Calculated properties

Q: What does r2SCAN give for barium cadmium oxide (Ba2CdO3) (space group No. 71) (remark: without LO-TO splitting)?
A: The maximum zone-center phonon frequency (no LO-TO splitting) is 377 cm⁻¹.